Calculated properties

| Formula | Symmetry | Case | Functional | Remark | Result |
|---|---|---|---|---|---|
| TaC | Fm-3m, #225 | B bound to the C vacancy, B next to 6 Ta | PBEsol on rescaled r2SCAN geometries | not checked against measurements | binding energy Eb between the vacancy and the B interstitial (zero-point vibrations omitted, positive if binding is favourable) 4.08 eV; zero-point-corrected vacancy binding energy E_bind of interstitial B (ZPE from r2SCAN, positive when binding is favorable) 4.08 eV |
| Al | Fm-3m | B trapped at a vacancy, B next to 5 Al | r²SCAN | not checked against measurements | binding energy Eb between the vacancy and the B interstitial (zero-point vibrations omitted, positive if binding is favourable) 0.19 eV; E_bind(B_i–vacancy) incl. ZPE (attraction positive) 0.20 eV |
| AlOs | Pm-3m, #221 | B bound to the Os vacancy, B next to 7 Os and 1 Al, one Al atom moved from its own site to a site of Os | r2SCAN+rVV10 on rescaled r2SCAN geometries | not checked against measurements | binding energy Eb between the vacancy and the B interstitial (zero-point vibrations omitted, positive if binding is favourable) 0.77 eV; zero-point-corrected vacancy binding energy E_bind of interstitial B (ZPE from r2SCAN, positive when binding is favorable) 0.85 eV |
| AlTi₂C | P6₃/mmc, #194 | B bound to the Ti vacancy, B next to 3 C | PBEsol on rescaled r2SCAN geometries | not checked against measurements; the lone vacancy reconstructs, with one Al atom moved from its own site to a site of Ti | binding energy Eb between the vacancy and the B interstitial (zero-point vibrations omitted, positive if binding is favourable) 0.95 eV; zero-point-corrected vacancy binding energy E_bind of interstitial B (ZPE from r2SCAN, positive when binding is favorable) 0.91 eV |